Li3Ce3NpS8 [R-3m] was studied in r²SCAN, where its enthalpy of formation equals -2.02 eV/atom.
tetragonal La₂Pt₃AuAs₄ [P4̄m2] was studied in r²SCAN, where its enthalpy of formation equals -0.95 eV/atom.
triclinic C₂₀H₃₄N₄O₈Pd [P1̄] was studied in r2SCAN+rVV10, where its enthalpy of formation equals -0.24 eV/atom.
Sc4ZrIn [Pmmm] was studied in r²SCAN, where its enthalpy of formation equals -0.17 eV/atom.
Within r²SCAN, orthorhombic MgGaBO₄ [Cmcm] is found to have an enthalpy of formation of -2.48 eV/atom.
trigonal AcZnPuO₆ [P312] was studied in r2SCAN+U, where its enthalpy of formation equals -2.58 eV/atom.
tetragonal Ta₄MoMn [P4/mmm] was studied in r²SCAN, where its enthalpy of formation equals -0.10 eV/atom.
tetragonal Ag₂MgTiS₄ [I4̄] was studied in r²SCAN, where its enthalpy of formation equals -1.00 eV/atom.
cubic ScAg₂Ga [F4̄3m] was studied in r²SCAN, where its enthalpy of formation equals -0.28 eV/atom.
tetragonal La₂ScNi₂ [P4/mbm] was studied in r²SCAN, where its enthalpy of formation equals -0.19 eV/atom.
monoclinic Mg₈SnBi₂ [C2/m] was studied in r²SCAN, where its enthalpy of formation equals -0.11 eV/atom.
Within r2SCAN+rVV10, monoclinic LiTl₃Te₂Se₆ [C2/m] is found to have an enthalpy of formation of -0.38 eV/atom.
Within r2SCAN+rVV10, Cs3Ca2US6 [C2/m] is found to have an enthalpy of formation of -1.93 eV/atom.
Within r2SCAN+U+rVV10, monoclinic FrFeBr₄ [P2₁/c] is found to have an enthalpy of formation of -1.17 eV/atom.
CoIr2Ge4 [C2/m] was studied in r²SCAN, where its enthalpy of formation equals -0.20 eV/atom.
K3Pu(PO4)2 [P21/m] was studied in r²SCAN, where its enthalpy of formation equals -2.75 eV/atom.
Within r²SCAN, hexagonal Ba₃SrCa₃ [P6/mmm] is found to have an enthalpy of formation of 0.01 eV/atom.
Within r2SCAN+U, monoclinic Na₃CoF₇ [Cm] is found to have an enthalpy of formation of -2.45 eV/atom.
Within r2SCAN+U, rhombohedral Fe₂Sn(PO₄)₃ [R3̄c] is found to have an enthalpy of formation of -2.13 eV/atom.
rhombohedral Ca₃ZrTa₃N₈ [R3̄m] was studied in r²SCAN, where its enthalpy of formation equals -1.45 eV/atom.
Within r²SCAN, orthorhombic LaZnIn₂ [Cmcm] is found to have an enthalpy of formation of -0.55 eV/atom.
monoclinic (O₂)Mn₂F₉ [C2/c] was studied in r2SCAN+U+rVV10, where its enthalpy of formation equals -1.96 eV/atom.
Within r²SCAN, tetragonal Sc₅Ag₄In [P4/mmm] is found to have an enthalpy of formation of -0.32 eV/atom.
Within r2SCAN+rVV10, Tl4Ru2OCl10 [I4/mmm] is found to have an enthalpy of formation of -1.10 eV/atom.